Simulation summary

crystal & space group & system & theory & computed electronic band gap [eV] \\
\hline
ordered Sn$_{0.5}$Ge$_{0.5}$O$_{2}$ & Pmn2$_{1}$, No. 31 & - & HSE06@PBE & 2.8 \\
titanium orthosilicate (TiSiO$_{4}$) & P2, No. 3 & biaxially strained by -1.5% in the (100) plane & B3LYP & 6.0 \\
ordered Ge$_{0.25}$Si$_{0.75}$ & P3m1, No. 156 & biaxially strained by +2.4% in the (0001) plane & PBE0@PBE & 1.3 \\
ZnSnAsSb & R3m & -2% uniaxial strain along [1-100] & r2SCAN+SOC & 0.0 \\
GeGaSbSe4 & I-4m2 & - & rev-vdW-DF2 & 0.0 \\
Mg$_{3}$Al$_{2}$N$_{4}$ & C2/c, No. 15 & - & HSE06@PBE & 3.9 \\
In$_{2}$GaAl$_{2}$Sb$_{5}$ & R3m, No. 160 & - & DFT-PBEsol & 0.0 \\
CaMg2Bi2 & P-3m1 & - & WC & 0.5 \\